Crystal  System  Method  Center-to-ligand Lu-C separation [Å]  C-Lu-C bond angle [°]
gaseous LuMe2⁺  singlet, cation of: dimethyllutetium  ωB97X-D3(BJ)  2.201  102